Compound & System & Theory & Remark & ¹¹⁵In nuclear quadrupole coupling constant (C_Q) [MHz] \\
\hline
amorphous In-Zn oxide (In:Zn = 2:1) & In atom (bonded to 6 O; 2.68 Å from the defect) at an O vacancy holding two H (charge +2; as one H on metal and a hydroxyl; the missing O was bonded to 4 In; nearest metals In at 1.9 Å, In at 2.4 Å, In at 2.5 Å, In at 2.9 Å and Zn at 3.5 Å) & LAK on r²SCAN geometries & such values missed their lab check, which had only other elements; a learned potential made the glass & 298 \\
a-InZnO (In:Zn = 5:1) & In atom (bonded to 6 O at 2.18 to 2.29 Å), quenched, defect-free, sample ID 4 & LAK on r²SCAN geometries & such values missed their lab check, which had only other elements; a learned potential made the glass & -102 \\